Relaxed structures from a DFT study of Si3Ge (P-4m2) with Bi on 1.04% of the Si sites (3.8×10²⁰ cm⁻³); ordered alloy, periodic array of neutral dopants, site beside 2 Si and 2 Ge, at the undoped r2SCAN lattice

They can include metastable forms, forms that only their symmetry keeps from distorting, and reference structures, such as a clean host or a free molecule. Many lattices were held, and may come from another functional.

A doped cell (1 Bi, 32 Ge and 95 Si atoms), relaxed in r2SCAN on the undoped crystal's lattice:
128
Lattice="7.7711 7.7711 10.9852 7.7711 -7.7711 -10.9852 -7.7711 7.7711 -10.9852" pbc="T T T"
Si 1.962 -0.033 -17.843
Ge 0 0.005 -16.467
Ge 0 3.881 -16.467
Si 3.879 -1.946 -15.074
Si 0 1.943 -15.062
Si 3.886 1.943 -15.067
Si 1.941 -1.941 -13.73
Si 1.945 1.943 -13.727
Si -1.941 5.827 -13.729
Si 1.941 5.827 -13.729
Si 5.784 -3.867 -12.434
Si 1.941 0 -12.388
Si 5.825 0.002 -12.389
Si -1.941 3.885 -12.388
Si 1.941 3.885 -12.388
Si 5.825 3.884 -12.389
Ge 3.877 -3.877 -10.982
Ge 0 0.001 -10.983
Ge 3.884 0.003 -10.987
Ge -3.884 3.882 -10.987
Ge 0 3.885 -10.983
Ge 3.884 3.882 -10.987
Ge -3.877 7.762 -10.982
Ge 0 7.769 -10.983
Ge 3.877 7.762 -10.982
Bi 7.771 -5.828 -9.596
Si 3.878 -1.936 -9.58
Si 7.771 -1.889 -9.565
Si 0 1.943 -9.58
Si 3.884 1.943 -9.58
Si 7.771 1.943 -9.573
Si -3.878 5.822 -9.58
Si 0 5.827 -9.581
Si 3.878 5.822 -9.58
Si 7.771 5.774 -9.565
Si 5.818 -1.939 -8.24
Si -1.942 1.943 -8.239
Si 1.942 1.943 -8.239
Si 5.826 1.943 -8.239
Si -5.818 5.824 -8.24
Si -1.939 5.827 -8.237
Si 1.939 5.827 -8.237
Si 5.818 5.824 -8.24
Si -1.916 9.714 -8.231
Si 1.916 9.714 -8.231
Si -5.617 9.714 -8.093
Si 5.617 9.714 -8.093
Si 5.809 -3.852 -6.858
Si 9.733 -3.852 -6.858
Si 1.943 0.001 -6.898
Si 5.828 0.002 -6.896
Si 9.714 0.002 -6.896
Si -1.943 3.884 -6.898
Si 1.943 3.884 -6.898
Si 5.828 3.883 -6.896
Si 9.714 3.883 -6.896
Si 5.809 7.738 -6.858
Si -1.94 7.768 -6.896
Si 1.94 7.768 -6.896
Ge 3.885 0 -5.494
Ge 7.771 0 -5.493
Ge -3.885 3.886 -5.494
Ge 0 3.888 -5.498
Ge 3.885 3.886 -5.494
Ge 7.771 3.885 -5.493
Ge -3.868 7.764 -5.474
Ge 0 7.771 -5.492
Ge 3.868 7.764 -5.474
Ge -3.868 11.664 -5.474
Ge 3.868 11.664 -5.474
Si 3.892 -1.94 -4.089
Si 7.771 -1.94 -4.086
Si 11.65 -1.94 -4.089
Si 0 1.943 -4.099
Si 3.89 1.943 -4.092
Si 7.771 1.943 -4.088
Si 11.653 1.943 -4.092
Si 0 5.827 -4.092
Si 3.892 5.825 -4.089
Si 7.771 5.825 -4.086
Si 0 9.714 -4.088
Si 3.885 9.714 -4.082
Si -1.94 1.943 -2.76
Si 1.94 1.943 -2.76
Si -1.953 5.845 -2.766
Si 1.953 5.845 -2.766
Si -1.953 13.582 -2.766
Si 1.953 13.582 -2.766
Si 5.828 1.943 -2.746
Si 9.714 1.943 -2.746
Si 5.83 5.83 -2.744
Si -1.942 9.714 -2.745
Si 1.942 9.714 -2.745
Si 5.826 9.714 -2.742
Si 1.987 -0.018 -1.448
Si 5.833 0 -1.407
Si 9.709 0 -1.407
Si 13.556 -0.018 -1.448
Si 1.987 3.904 -1.448
Si 5.833 3.886 -1.407
Si 9.709 3.886 -1.407
Si 1.946 7.773 -1.404
Si 5.83 7.771 -1.403
Si 1.946 11.655 -1.404
Ge 0 4.11 -0.164
Ge 0 15.318 -0.164
Ge 3.894 3.894 0.003
Ge 7.771 3.888 0.002
Ge 0 7.796 -0.005
Ge 3.887 7.774 -0.001
Ge 0 11.632 -0.005
Si 3.946 1.943 1.394
Si 7.771 1.943 1.4
Si 11.596 1.943 1.394
Si 3.893 5.835 1.405
Si 7.771 5.83 1.405
Si 3.887 9.714 1.405
Si 1.953 5.833 2.745
Si 5.832 5.83 2.749
Si 9.71 5.83 2.749
Si 1.946 9.714 2.746
Si 5.831 3.888 4.089
Si 9.711 3.888 4.089
Si 5.828 7.773 4.087
Ge 7.771 3.886 5.494
Ge 3.886 7.771 5.491
Ge 7.771 7.769 5.487
Si 7.771 5.829 6.893

A doped cell (1 Bi, 32 Ge and 95 Si atoms), relaxed in r2SCAN on the undoped crystal's lattice:
128
Lattice="7.7711 7.7711 10.9852 7.7711 -7.7711 -10.9852 -7.7711 7.7711 -10.9852" pbc="T T T"
Si 1.943 -0.215 -17.731
Ge -0.041 3.904 -16.437
Si 3.894 -1.961 -15.054
Si 0.004 1.943 -15.061
Si 3.882 1.943 -15.061
Si 1.943 -1.943 -13.727
Si 1.943 1.943 -13.721
Si -1.947 5.824 -13.732
Si 1.943 5.828 -13.727
Si 5.81 -3.877 -12.409
Si 1.943 -0.002 -12.386
Si 5.826 0.001 -12.388
Si -1.94 3.884 -12.388
Si 1.943 3.888 -12.386
Si 5.826 3.884 -12.388
Ge 3.882 -3.882 -10.985
Ge 0 0.002 -10.984
Ge 3.885 0.002 -10.984
Ge 0 3.884 -10.984
Ge 3.885 3.884 -10.984
Ge -3.867 7.73 -11.026
Ge 0.003 7.767 -10.985
Ge 3.882 7.767 -10.985
Si 7.556 -5.828 -9.732
Si 3.882 -1.941 -9.582
Si 7.761 -1.935 -9.578
Si 0.001 1.943 -9.579
Si 3.885 1.943 -9.579
Si 7.768 1.943 -9.58
Si -3.876 5.82 -9.578
Si 0.004 5.826 -9.582
Si 3.882 5.826 -9.582
Si 7.761 5.82 -9.578
Si 1.943 -1.941 -8.238
Si 5.821 -1.935 -8.239
Si -1.941 1.943 -8.239
Si 1.943 1.943 -8.239
Si 5.826 1.943 -8.239
Si -1.935 5.821 -8.239
Si 1.943 5.826 -8.238
Si 5.821 5.821 -8.239
Si -1.883 9.714 -8.226
Si 1.943 9.714 -8.232
Si 5.769 9.714 -8.226
Si 5.82 -3.876 -6.9
Si 1.943 0.001 -6.898
Si 5.826 0.004 -6.896
Si 9.714 0.028 -6.89
Si -1.941 3.882 -6.896
Si 1.943 3.885 -6.898
Si 5.826 3.882 -6.896
Si 9.714 3.857 -6.89
Si -1.935 7.761 -6.9
Si 1.943 7.768 -6.898
Si 5.82 7.761 -6.9
Si 9.714 -3.671 -6.745
Ge 0.002 0 -5.494
Ge 3.884 0 -5.494
Ge 7.767 0.003 -5.493
Ge -3.882 3.882 -5.493
Ge 0.002 3.885 -5.494
Ge 3.884 3.885 -5.494
Ge 7.767 3.882 -5.493
Ge -3.844 7.753 -5.451
Ge 0.004 7.771 -5.489
Ge 3.881 7.771 -5.489
Ge 7.73 7.753 -5.451
Ge -3.844 11.675 -5.451
Ge 0.004 11.657 -5.489
Ge 3.881 11.657 -5.489
Si 3.884 -1.94 -4.09
Si 7.762 -1.924 -4.069
Si 11.665 -1.924 -4.069
Si -0.002 1.943 -4.092
Si 3.888 1.943 -4.092
Si 7.772 1.943 -4.088
Si 11.656 1.943 -4.088
Si 0.001 5.826 -4.09
Si 3.884 5.826 -4.09
Si 7.762 5.81 -4.069
Si 0 9.714 -4.087
Si 3.886 9.714 -4.087
Si -1.943 1.943 -2.751
Si 1.943 1.943 -2.757
Si 5.828 1.943 -2.751
Si 9.714 1.943 -2.746
Si -1.938 5.833 -2.746
Si 1.943 5.831 -2.749
Si 5.824 5.833 -2.746
Si -1.94 9.714 -2.744
Si 1.943 9.714 -2.746
Si 5.826 9.714 -2.744
Si -1.938 13.595 -2.746
Si 1.943 0.004 -1.417
Si 5.847 -0.009 -1.424
Si 9.714 0 -1.405
Si 13.581 -0.009 -1.424
Si 1.943 3.882 -1.417
Si 5.847 3.894 -1.424
Si 9.714 3.885 -1.405
Si 1.943 7.771 -1.405
Si 5.831 7.772 -1.403
Si 1.943 11.657 -1.405
Ge -0.019 3.927 -0.041
Ge 3.904 3.927 -0.041
Ge 7.774 3.889 0
Ge 0 7.775 -0.003
Ge 3.886 7.775 -0.003
Ge 0 11.652 -0.003
Ge 3.886 11.652 -0.003
Ge -0.019 15.501 -0.041
Si 4.1 1.943 1.253
Si 7.799 1.943 1.398
Si 11.628 1.943 1.398
Si 3.895 5.836 1.408
Si 7.775 5.83 1.403
Si 3.889 9.714 1.406
Bi 1.943 1.943 2.746
Si 5.836 5.836 2.746
Si 1.943 5.888 2.734
Si 1.943 9.714 2.74
Si 1.943 13.54 2.734
Si 5.836 3.895 4.085
Si 9.714 3.889 4.087
Si 5.83 7.775 4.089
Ge 3.889 7.774 5.493
Si 7.772 5.831 6.895
Si 9.714 5.826 8.237
